Calculated properties

According to PET-MAD-S 1.6 (machine-learned potential), Sr2AsPF2 (space group Pm) has a formation energy referenced to the Cmcm phases of SrAsF and SrPF of 12.44 meV/atom.